First-principles data

* ZrHf2SiO8 in I-4m2: PBEsol+U harmonic mean of the directional hole effective masses 2.788 mₑ
* Pt2Ge in Pnma: PW91 DOS near E_F (about ±0.4 eV) 0.253 states/eV per atom
* Al3ScC3 in P-6m2: DFT-PBEsol formation energy from the elements 0.27 eV atom⁻¹
* zinc-blende InSb in F-43m, -1% uniaxial strain along [110]: PBE+D3 strain-induced change in total energy 0.549 meV per atom, σ_uniaxial (tensile > 0) -0.523 GPa